Simulation summary

Crystal; Case; Theory; Remark; Minimum In–N distance [Å]; Mean change of the bond vectors well away from the dopants [Å]
freestanding (0001)-oriented film of wurtzite ZnO (P63mc, 7 cation layers thick); 2×2 cell, with 2 × (OH⁻ added on the positive face and H⁺ added on the negative face), doped with 1 In for Zn and 1 N for O per 36 Å² cell, dopants in the outermost cation layer at the polarization's negative face; r2SCAN+rVV10; not checked against measurements; 2.05; 0.00